Computed values

PBE+D3(BJ) run on magnesium germanium nitride (MgGeN₂) (P3m1, no. 156), +1% biaxial strain in the (0001) plane finished: volume per atom = 12.2 Å^3/atom